Compound; Space group; System; Theory; Mean nearest-neighbour (NN) spacing [Å]; Shortest center-to-vertex distance in the Ta coordination polyhedron [Å]; Maximum first-shell bond length around tantalum [Å]
TaPI; P-6m2; +3% shear strain between [11-20] and [1-100]; r²SCAN+D3(BJ); 2.612; 2.417; 2.828